Calculated properties

bare Ag(111) substrate, ordered monolayer of the sulfonic acid C8H18O3S (R-SO3H → RSO3* + ½ H2, R = octyl), 4.63 molecules/nm², 1 per cell by rev-vdW-DF2 (remark: this kind of calculation missed its lab check) → molecular layer thickness, taken as the vertical distance from the uncoated surface's top atom to the layer's top atom, H not counted 11.2 Å
bare Ta(110), ordered monolayer of the thiol C6HF5S (R-SH → RS* + ½ H2, R = pentafluorophenyl), 4.35 molecules per nm², 2 per cell by rev-vdW-DF2 (remark: this kind of calculation missed its lab check) → molecular layer thickness, taken as the vertical distance from the uncoated surface's top atom to the layer's top atom, H not counted 7.6 Å
bare Ti(0001) substrate, ordered monolayer of the thiol C10H5F17S (R-SH → RS* + ½ H2, R = 1H,1H,2H,2H-perfluorodecyl), 2.69 molecules/nm², 1 per cell by rev-vdW-DF2 (remark: this kind of calculation missed its lab check; r2SCAN+rVV10's magnetism here may be an artefact; without spin, though the layer may be magnetic) → molecular layer thickness, taken as the vertical distance from the uncoated surface's top atom to the layer's top atom, H not counted 11.6 Å
bare Rh(111), ordered monolayer of the thiol C11H24S (R-SH → RS* + ½ H2, R = undecyl), 4.02 molecules per nm², 1 per cell by rev-vdW-DF2 (remark: this kind of calculation missed its lab check) → molecular layer thickness, taken as the vertical distance from the uncoated surface's top atom to the layer's top atom, H not counted 11.9 Å
pristine NiAl(110), ordered monolayer of the carboxylic acid C11H5F17O2 (R-COOH → RCOO* + ½ H2, R = 1H,1H,2H,2H-perfluorodecyl), 2.89 molecules/nm², 1 per cell by rev-vdW-DF2 (remark: this kind of calculation missed its lab check) → molecular layer thickness, taken as the vertical distance from the uncoated surface's top atom to the layer's top atom, H not counted 12.7 Å
bare Co(0001) substrate, ordered monolayer of the carboxylic acid C11H5F17O2 (R-COOH → RCOO* + ½ H2, R = 1H,1H,2H,2H-perfluorodecyl), 2.72 molecules/nm², 1 per cell by rev-vdW-DF2 (remark: this kind of calculation missed its lab check) → molecular layer thickness, taken as the vertical distance from the uncoated surface's top atom to the layer's top atom, H not counted 13.0 Å
rutile GeO$_2$, clean (110) surface, ordered monolayer of the sulfonic acid C8H18O3S (R-SO3H → RSO3* + H*, R = octyl, H* on a surface anion), 4.2 molecules/nm², 3 per cell by rev-vdW-DF2 (remark: this kind of calculation missed its lab check; sensitive to the slab's thickness; not every molecule is bonded to the surface) → molecular layer thickness, taken as the vertical distance from the uncoated surface's top atom to the layer's top atom, H not counted 9.9 Å
bare Pt(111) substrate, ordered monolayer of the thiol C11H25NS (R-SH → RS* + ½ H2, R = 11-aminoundecyl), 3.75 molecules/nm², 1 per cell by rev-vdW-DF2 (remark: this kind of calculation missed its lab check) → molecular layer thickness, taken as the vertical distance from the uncoated surface's top atom to the layer's top atom, H not counted 12.1 Å
Al$_2$O$_3$(1$\bar{1}$02) (α phase, clean surface), ordered monolayer of the alcohol C10H5F17O (R-OH → RO* + H*, R = 1H,1H,2H,2H-perfluorodecyl, H* on a surface anion), 2.74 molecules/nm², 2 per cell by rev-vdW-DF2 (remark: this kind of calculation missed its lab check) → molecular layer thickness, taken as the vertical distance from the uncoated surface's top atom to the layer's top atom, H not counted 10.7 Å
bare tetragonal SrTiO3(001), SrO-ended, ordered monolayer of the carboxylic acid C19H38O2 (R-COOH → RCOO* + H*, R = octadecyl, H* on a surface anion), 3.3 molecules/nm², 1 per cell by rev-vdW-DF2 (remark: this kind of calculation missed its lab check) → molecular layer thickness, taken as the vertical distance from the uncoated surface's top atom to the layer's top atom, H not counted 15.5 Å
bare Mo(110), ordered monolayer of the carboxylic acid C12H22O2 (R-COOH → RCOO* + ½ H2, R = undec-10-enyl), 4.09 molecules per nm², 2 per cell by rev-vdW-DF2 (remark: this kind of calculation missed its lab check; a carboxylate has bent over, and binds through its carbon too) → molecular layer thickness, taken as the vertical distance from the uncoated surface's top atom to the layer's top atom, H not counted 12.1 Å
bare β-Ga2O3(010), ordered monolayer of the alcohol C8H18O (R-OH → RO* + H*, R = octyl, H* on a surface anion), 2.91 molecules per nm², 2 per cell by rev-vdW-DF2 (remark: this kind of calculation missed its lab check; includes a rearrangement of the surface) → molecular layer thickness, taken as the vertical distance from the uncoated surface's top atom to the layer's top atom, H not counted 6.7 Å